DFT results

r2SCAN run on La₆OsO₁₂ (R3̄) finished: mean electron effective mass = 22.00 m_e
r2SCAN run on ScZr₂In (P4/mmm) finished: field gradient Vzz (Sc) = -1.22 ×10²¹ V/m², field gradient's asymmetry (Sc) = 0.00, quadrupole coupling size (Sc) = 6.51 MHz, highest NQR line (Sc) = 1.40 MHz, field gradient Vzz (Zr) = -0.94 ×10²¹ V/m², field gradient's asymmetry (Zr) = 0.81
r2SCAN run on Ca₂Mg₃Pd (R3̄m) finished: unscreened plasma energy of free electrons = 5.22 eV, least unscreened plasma energy over polarisations = 5.05 eV, lowest plasmon = 10.28 eV, plasmonic quality −ε1/ε2 at 633 nm = 2.0, sunlight absorbed by an opaque piece = 22 %, daylight through a 10 nm film = 51 %
r2SCAN run on anti-ThCr2Si2-type Dy₂BiO₂ (remark: 4f levels left out) finished: calculated band gap = 0.00 eV; vs measured: band gap 0 eV (ThCr2Si2 type, a metal, no gap)
r2SCAN run on Zr₂CrNi₉ (P4/mmm) finished: net magnetic moment = 0.21 μB/atom
r2SCAN run on Ta8W2Mo (C2/m) finished: interband ε2 (3 eV) = 18, interband ε2 (5 eV) = 17
r2SCAN run on V₃RuRh₄ (Amm2) finished: mean Bader charge (V) = 1.11 e, mean Bader charge (Ru) = -0.24 e, mean Bader charge (Rh) = -0.77 e
r2SCAN run on SrFePdP (P4/nmm) finished: states at the Fermi level per eV per atom of its element (Sr 4d) = 0.25, states at the Fermi level per eV per atom of its element (Fe 3d) = 0.55, states at the Fermi level per eV per atom of its element (Pd 4d) = 0.22, states at the Fermi level per eV per atom of its element (P 3p) = 0.069
r2SCAN run on La2EuB10O19 (C2) finished: energy above hull = 0.0 meV/atom, cohesive energy = 6.85 eV/atom, density = 4.14 g/cm³
r2SCAN run on ordered Cu₂Sn₀.₅Ge₀.₅ (Cmcm) finished: absorption of a small sphere in water (400 to 700 nm) = 17 μm²/μm³, absorption of a small sphere in water (700 to 1350 nm) = 2.4 μm²/μm³
r²SCAN+rVV10 shifted to the HSE06 gap run on PdRe₂O₈ (P3̄) finished: onset of direct absorption at 1 per μm = 3.67 eV, calculated onset above band gap = 0.87 eV, onset of direct absorption at 10 per μm = 3.80 eV, direct absorption at 589 nm = 0.00 per μm, efficiency of an ideal solar cell 0.5 μm thick by direct absorption = 0.5 %
r2SCAN run on Sr₂CuTaO₆ (C2/m) finished: quadrupole coupling size (Cu) = 103 MHz, highest NQR line (Cu) = 51.8 MHz, field gradient Vzz (Ta) = -34.3 ×10²¹ V/m², field gradient's asymmetry (Ta) = 0.16, quadrupole coupling size (Ta) = 2632 MHz, highest NQR line (Ta) = 563 MHz